Simulation summary

compound; symmetry; functional; enthalpy of formation [eV/atom]
Ga₂B₅As₂Sb₅; R3m; hybrid DFT (HSE06); 0.30
Ga₄P₂AsSb; P3m1; SG4; -0.21
LiYSTe; P3m1; DFT (r2SCAN); -1.83
Mg2Zn3Se5; I-4m2; DFT (r2SCAN); -1.08